Simulation summary

1. alpha-tin(II) oxide (P4/nmm, tetragonal): DFT (PBEsol) shear modulus 27 GPa, Young's modulus 66 GPa
2. HfSnO4 (P2/c, monoclinic), temperature: 300: Boltzmann equation in r²SCAN mean lattice thermal conductivity at 300 K by the Boltzmann equation in r2SCAN 15.80 W/(m K), lattice thermal conductivity in r2SCAN at 300 K in the worst direction 12.3 W/(m K), ratio of the best direction's lattice thermal conductivity to the worst's at 300 K by the Boltzmann equation in r2SCAN 1.50, mean width of the phonons, as a share of their frequency, at 300 K by the Boltzmann equation in r2SCAN 1.09 %, share of the lattice thermal conductivity that is tunnelling between modes at 300 K by the Boltzmann equation in r2SCAN 1.94 %
3. AgMg2AlTe4 (I-42m), (001) surface: r2SCAN meta-GGA surface energy 0.44 J/m2
4. MnRuAl3 (I4mm, tetragonal): r2SCAN meta-GGA volume 13.8 Å³/atom